{"formula": "rhombohedral KSc2NbO6", "sg": "R3", "case": "on the lattice of KLu2NbO6", "xc": "DD-RSH-CAM", "calculated smallest direct gap [eV]": 6.528}
{"formula": "monoclinic Ag2SnPbBr6", "sg": "Cm", "xc": "r2SCAN", "lattice constant a [Å]": 12.04, "lattice constant b [Å]": 8.902, "lattice constant c [Å]": 7.878, "density [g/cm³]": 4.602, "mean distance to the nearest neighbour [Å]": 2.746, "β of the conventional cell [°]": 119.2}
{"formula": "rhombohedral RbInO2", "sg": "R-3m", "case": "+3% uniaxial strain along [0001]", "xc": "SevenNet-0 (machine-learned potential)", "volume [Å³/atom]": 17}
{"formula": "triclinic BaB2SiSe6", "sg": "P1", "xc": "optB86b-vdW", "remark": "doubtful", "hole mass (harmonic mean over directions) [m_e]": 1.423}
{"formula": "monoclinic ZnCdInPN4", "sg": "Pc", "xc": "HSE06", "calculated band gap [eV]": 2.1}
{"formula": "tetragonal Rh2MnAl", "sg": "P4/mmm", "xc": "HISS", "density of states within about 0.2 eV of the Fermi level [states/eV per atom]": 0.194, "spin polarisation near the Fermi level [%]": -18.44, "largest spin moment on one atom [μB]": 4.315}
{"formula": "monoclinic Cu3TaSe2STe", "sg": "Cm", "xc": "r2SCAN", "mean distance from S to its 4 nearest neighbours [Å]": 2.326, "mean distance from Se to its 4 nearest neighbours [Å]": 2.460}
{"formula": "tetragonal Mg3Y2Mn", "sg": "P4/mmm", "xc": "PBEsol", "lattice constant a [Å]": 3.437, "lattice constant c [Å]": 11.86, "density [g/cm³]": 3.623, "mean distance to the nearest neighbour [Å]": 3.070, "mean distance from Mg to its 12 nearest neighbours [Å]": 3.218}
{"formula": "monoclinic Rb2LaBiTe2S2", "sg": "P2/m", "xc": "PET-OMAD-S (machine-learned potential)", "remark": "doubtful: the cell and its end members may not have kept one structure", "energy of mixing from Rb2LaBiTe4 and Rb2LaBiS4 in the P2/m structure [meV/atom]": 22.46}
{"formula": "CaB2Te4", "sg": "Cccm", "xc": "HSE06", "formation energy [eV/atom]": -0.3}
{"formula": "YSc2In3S6", "sg": "C2/m", "xc": "r2SCAN", "hole mass (harmonic mean over directions) [m_e]": 0.299}
{"formula": "orthorhombic ordered Ga0.375Al0.625", "sg": "Cmmm", "xc": "PBEsol", "phonon-limited resistivity at 300 K [μΩ cm]": 5}
{"formula": "orthorhombic Rb2AgSb", "sg": "Cmcm", "xc": "PBEsol", "volume [Å³/atom]": 37}
{"formula": "orthorhombic YGa3N4", "sg": "Pmm2", "xc": "PBEsol", "remark": "without LO-TO splitting", "highest zone-center phonon frequency [cm-1]": 677}
{"formula": "L12 TiPd3", "case": "-1% biaxial strain in the (001) plane", "xc": "MEAM (force field)", "lowest optical phonon at the zone centre (negative if imaginary) [cm⁻¹]": 131.0}
{"formula": "trigonal TaSi5C4Ge2", "sg": "P3m1", "xc": "PBEsol", "formation energy [eV/atom]": 0.2}